DFT results

| formula | symmetry | measured | method | shear modulus [GPa] | tensile modulus [GPa] |
|---|---|---|---|---|---|
| BaRuGeO | #129 | - | r2SCAN+rVV10 | 42 | 112 |
| Ge | I-43m | Ge (Fd-3m): shear modulus = 54.5 GPa (isotropic aggregate from single-crystal elastic constants), Young's modulus = 128 GPa | r2SCAN+rVV10 | 44 | 108 |
| GeSi4H2Br | #12 | - | r2SCAN+rVV10 | 15.7 | 38.9 |
| ZnAl2SiN4 | Pc | - | r2SCAN | 128 | 319 |
| NiPd15BeBi7 | #1 | - | r2SCAN | 22 | 62 |
| Sr2MgPt2 | Immm | - | r2SCAN | 30 | 78 |
| LiHoGe2Te4 | #55 | - | r2SCAN+rVV10 | 23 | 55 |
| LiLa2YTa2O8F4 | #15 | - | r2SCAN | 52 | 138 |
| Ni5Ge | Cmme | - | r2SCAN | 81 | 216 |
| ScCu2Ga | P4/mmm | - | r2SCAN | 25 | 69 |
| Y3O4 | #63 | - | r2SCAN | 78 | 202 |
| aluminum antimonate (AlSbO4) | #109 | - | r2SCAN+rVV10 | 132 | 331 |
| KBa2LaPd4 | #11 | - | r2SCAN | 12 | 32 |
| LiCuAlBS4 | #7 | - | r2SCAN | 39 | 100 |
| Si3B2N6 | #217 | - | r2SCAN | 88 | 224 |
| NiTh2N3 | #71 | - | r2SCAN+rVV10 | 102 | 264 |
| HfNi6Pd4ZnAl8 | #82 | - | r2SCAN | 56 | 152 |
| Sr6YPd17 | #160 | - | r2SCAN | 33 | 89 |
| ScNi4P3 | #123 | - | r2SCAN | 75 | 198 |
| NbW8 | #139 | - | r2SCAN | 147 | 378 |
| Ca4Pd4GeSb | #12 | - | r2SCAN | 31 | 81 |
| Heusler MgPd2Sb | - | - | r2SCAN | 31 | 85 |
| Sc2Hf4Ta2C7 | C2/m | - | r2SCAN | 156 | 372 |
| TaCo3 | P63/mmc | - | r2SCAN | 107 | 274 |
| CsTi6W6N15 | #162 | - | r2SCAN | 56 | 148 |
| Na2PdBr2Cl2 | Cmce | - | r2SCAN+rVV10 | 9 | 24 |
| Zr5Nb3N8 | Im-3m | - | PBEsol | 161 | 409 |
| MgNiW4N8 | #10 | - | r2SCAN | 122 | 306 |
| monoclinic cobalt metagermanate | - | - | r2SCAN+U | 59 | 156 |
| AlSbO3 | #182 | - | r2SCAN+rVV10 | 35 | 86 |
| Hf2Zr4C4O3 | #11 | - | PBEsol | 137 | 340 |
| Pd(SeO3)2 | #147 | - | r2SCAN+rVV10 | 31 | 78 |